Calculated properties

At the r2SCAN level, KSbO3 in Fd-3m, cubic shows a magnetization M of 0.00 μB per atom.
At the r2SCAN level, Ba2AgRuO6 in C2/m, monoclinic shows a magnetization M of 0.00 μB per atom.